First-principles data

With GFN1-xTB (tight binding), we obtain for Sn in Ia-3 an energy relative to the diamond structure of 61.59 meV/atom.